{"formula": "gas-phase dissociation GeH2(OMe)2⁺ → GeH(OMe)2⁺ + H", "xc": "ωB97M-V//ωB97X-D3(BJ)", "remark": "not checked against measurements", "dissociation energy D_0 [eV]": 1.04}
{"formula": "gas-phase dissociation InMe(iPr)⁻ → In(iPr) + CH3⁻", "xc": "ωB97M-V//ωB97X-D3(BJ)", "remark": "not checked against measurements", "dissociation energy D_0 [eV]": 2.41}
{"formula": "reaction ReOCl3⁺(g) → ReOCl2⁺(g) + Cl(g)", "xc": "ωB97M-V//ωB97X-D3(BJ)", "remark": "not checked against measurements; a ground state's spin is unsure", "dissociation energy D_0 [eV]": 3.18}
{"formula": "the gas-phase dissociation IrCp(CO)(N2)⁻ (in loosely held pieces) → Ir(CO)(N2) + Cp⁻", "xc": "ωB97M-V//ωB97X-D3(BJ)", "remark": "not checked against measurements", "dissociation energy D_0 [eV]": 1.92}
{"formula": "H atom loss from gas-phase GaH3⁻ to give GaH2⁻", "xc": "ωB97M-V//ωB97X-D3(BJ)", "remark": "not checked against measurements", "dissociation energy D_0 [eV]": 2.47}
{"formula": "gas-phase dissociation LaH(OMe)2⁺ (rearranged) → LaH(OMe) + OCH3⁺ (rearranged)", "xc": "ωB97M-V//ωB97X-D3(BJ)", "remark": "not checked against measurements", "dissociation energy D_0 [eV]": 5.02}
{"formula": "gas-phase dissociation PMe2Ph⁺ → PMe2 + Ph⁺", "xc": "ωB97M-V//ωB97X-D3(BJ)", "remark": "not checked against measurements", "dissociation energy D_0 [eV]": 4.23}
{"formula": "H atom loss from gas-phase IrO2H⁻ to give IrO2⁻", "xc": "ωB97M-V//ωB97X-D3(BJ)", "remark": "not checked against measurements", "dissociation energy D_0 [eV]": 1.92}
{"formula": "gas-phase dissociation CF3CHFCHF2⁻ (much stretched) → CHF2CHCF3 + F⁻", "case": "parent molecule: 1,1,1,2,3,3-hexafluoropropane", "xc": "ωB97M-V//ωB97X-D3(BJ)", "remark": "not checked against measurements", "dissociation energy D_0 [eV]": 1.43}
{"formula": "the gas-phase dissociation IrCp(CO)(PF3)⁻ → Ir(CO)(PF3) + Cp⁻", "xc": "ωB97M-V//ωB97X-D3(BJ)", "remark": "not checked against measurements", "dissociation energy D_0 [eV]": 2.79}
{"formula": "Si(SiCl3)Cl⁺ → SiCl⁺ + SiCl3 (gas phase)", "xc": "ωB97M-V//ωB97X-D3(BJ)", "remark": "not checked against measurements", "dissociation energy D_0 [eV]": 1.25}
{"formula": "gas-phase dissociation AcOEt⁻ (in loosely held pieces) → CH3CHOC(O)CH3⁻ + H", "case": "parent molecule: ethyl acetate", "xc": "ωB97M-V//ωB97X-D3(BJ)", "remark": "not checked against measurements; the ion is at best metastable", "dissociation energy D_0 [eV]": 3.34}
{"formula": "reaction Te(CF3)Cl⁺(g) → Te(CF3)⁺(g) + Cl(g)", "xc": "ωB97M-V//ωB97X-D3(BJ)", "remark": "not checked against measurements", "dissociation energy D_0 [eV]": 2.73}
{"formula": "the gas-phase dissociation HfF4(thf)⁺ (in loosely held pieces) → HfF3(thf)⁺ + F", "case": "thf: tetrahydrofuran", "xc": "ωB97M-V//ωB97X-D3(BJ)", "remark": "not checked against measurements", "dissociation energy D_0 [eV]": 2.32}
{"formula": "gas-phase dissociation GeMe2(vinyl)⁻ → GeMe2⁻ + C2H3", "xc": "ωB97M-V//ωB97X-D3(BJ)", "remark": "not checked against measurements", "dissociation energy D_0 [eV]": 3.28}
{"formula": "Cl atom loss from gas-phase ZrFCl2⁻ to give ZrFCl⁻", "xc": "ωB97M-V//ωB97X-D3(BJ)", "remark": "not checked against measurements; a ground state's spin is unsure", "dissociation energy D_0 [eV]": 5.31}